Formula; Space group; Theory; Remark; Density of states N(E) averaged over approximately EF ± 0.2 eV [states/eV per atom]; Mean Fermi speed [10⁵ m/s]
MnNi; P-6m2; r2SCAN; "not the ground state; doubtful"; 1.409; 2.825
RuRh; C2/m; WC; -; 1.175; 4.992